Simulation summary

At the DFT-r2SCAN level, Ga$_{3}$CuAs$_{2}$Se$_{2}$ [No. 115] shows an electron effective mass of 0.06 m0.

At the DFT-r2SCAN level, Nb$_{2}$PbO$_{6}$ [No. 162] shows an electron effective mass of 1.16 m0.

According to DFT-r2SCAN, CuYTe$_{2}$ [No. 186] has an electron effective mass of 0.61 m0.

According to r2SCAN+rVV10, Ga$_{2}$ZnSe$_{4}$ [No. 111] has an electron effective mass of 0.18 m0.

According to PBE+D3, orthorhombic NaBiBr2F2 [Pmma] has an electron effective mass of 1.03 m0.

According to DFT-PBE, ZnMgO$_{2}$ [No. 141] has an electron effective mass of 0.27 m0.

At the DFT-r2SCAN level, Sn$_{2}$InBr$_{5}$ [No. 140] shows an electron effective mass of 0.51 m0.

According to r2SCAN+rVV10, beta-InSe has an electron effective mass of 0.13 m0. Experiment gives InSe (phase not stated) an electron mass of 0.143 m_e.

According to r2SCAN+rVV10, rock-salt MgTe has an electron effective mass of 0.24 m0.

According to r2SCAN+rVV10, Bi$_{2}$CaBaLi$_{2}$ [No. 164] has an electron effective mass of 0.40 m0.

At the r2SCAN+rVV10 level, BiPtNbO5 [Pm] shows an electron effective mass of 0.79 m0.

According to DFT-r2SCAN, chalcopyrite CdSnP2 [I-42d] has an electron effective mass of 0.08 m0. Measurements on CdSnP2 (I-42d) find an electron mass of 0.035 m_e (density-of-states).

At the r2SCAN+rVV10 level, NiCsI$_{3}$ [No. 194] shows an electron effective mass of 3.52 m0.

According to r2SCAN+rVV10, Mn$_{2}$CaAsP [No. 11] has an electron effective mass of 1.12 m0.

According to r2SCAN+rVV10, Ga$_{2}$Mg$_{2}$Se$_{2}$S$_{3}$ [No. 164] has an electron effective mass of 0.20 m0.

At the DFT-r2SCAN level, Ga3Ge4P3 [Imm2] shows an electron effective mass of 0.21 m0.

At the DFT-r2SCAN level, NbInCa$_{2}$O$_{6}$ [No. 14] shows an electron effective mass of 1.03 m0.

At the r2SCAN+rVV10 level, orthorhombic Sb2Se3 [Pnma] shows an electron effective mass of 0.40 m0. As measured, it has an electron mass of 2.2 m_e.

According to r2SCAN+D4, Cd$_{2}$SeCl$_{2}$ [No. 164] has an electron effective mass of 0.36 m0.

At the DFT-r2SCAN level, PtCd$_{6}$O$_{8}$ [No. 225] shows an electron effective mass of 0.22 m0.

At the r2SCAN+rVV10 level, SiAs [No. 194] shows an electron effective mass of 0.33 m0.

According to r2SCAN+rVV10, ZrI$_{2}$ [No. 160] has an electron effective mass of 0.59 m0.

According to DFT-r2SCAN, Mg$_{6}$GeN$_{2}$Se [No. 123] has an electron effective mass of 0.17 m0.

According to r2SCAN+rVV10, LiGeBr$_{3}$ [No. 62] has an electron effective mass of 0.95 m0.

At the r2SCAN+rVV10 level, elpasolite AgCs$_{2}$SbCl$_{6}$ shows an electron effective mass of 0.37 m0.

According to DFT-r2SCAN, SnRbSb [No. 186] has an electron effective mass of 0.12 m0.

According to r2SCAN+D4, Hg$_{3}$Br$_{2}$ [No. 12] has an electron effective mass of 0.22 m0.

According to DFT-r2SCAN, CuAl5Se8 [F-43m] has an electron effective mass of 0.19 m0.

According to r2SCAN+D4, Sb$_{3}$AsO$_{2}$S$_{4}$ [No. 2] has an electron effective mass of 0.54 m0.

According to DFT-r2SCAN, CaTlI$_{3}$ [No. 63] has an electron effective mass of 0.57 m0.

According to r2SCAN+rVV10, orthorhombic InLiSe$_{2}$ has an electron effective mass of 0.27 m0.

According to DFT-r2SCAN, TlSbS$_{2}$ [No. 146] has an electron effective mass of 0.68 m0.